Calculated properties

| compound | system | method | remark | result |
|---|---|---|---|---|
| clean Si(001)-2×1, strained by −3.0% in its plane | reaction N (adatom) + Si (top layer) → N (top layer) + Si (adatom) (an adatom's exchange into the top layer), 2.22 nm² cell | r2SCAN+rVV10 | - | ΔE_ZPE of activation -0.03 eV; zero-point vibrational energy (ZPVE) correction to the reaction energy -0.01 eV |
| porous organosilicate glass (SiCOH) with two methyl groups to three Si (modelled as Si27C18O45H54) | one H2O molecule, at one cell's lowest site, centred 2.34 Å from the nearest atom of the undisturbed glass, closest contact H to O 1.99 Å | r2SCAN+rVV10 | not checked against measurements; the glass is a bond-switching model | gas insertion energy E_ins (w.r.t. the free gas, negative for binding) -0.50 eV; zero-point energy (ZPE) contribution to the energy of solution 0.09 eV |